Simulation summary

Sc6Zn6SnPb2 (C2/m)
functional: SevenNet-l3i5 (machine-learned potential)
modulus of rigidity (Hill average): 25.12 GPa
E<sub>Hill</sub>: 67.91 GPa
isotropic Poisson ratio (VRH): 0.352
longitudinal sound speed in the polycrystalline material: 4.047 km s⁻¹
transverse elastic wave velocity in the polycrystal: 1.935 km s⁻¹
Debye temperature from elastic constants: 239.8 K

Mg<sub>2</sub>BeCd<sub>3</sub>Te<sub>6</sub> (P3m1, trigonal)
functional: PET-MAD-S 1.6 (machine-learned potential)
bulk modulus K: 39 GPa

Ag<sub>2</sub>MgSiO<sub>4</sub> (I-4, tetragonal)
functional: WC
V/N: 12.9 Å^3/atom

Ge<sub>2</sub>TeS<sub>3</sub> (C2, monoclinic), uniaxial strain ε = -0.5% along [010]
functional: HSE06
lattice constant a: 10.78 Å
lattice constant b: 5.759 Å
lattice constant c: 6.149 Å
ρ: 3.700 g/cm3
average nearest-neighbour interatomic distance: 2.287 Å
minimum first-shell coordination distance d<sub>min</sub> of Ge: 2.231 Å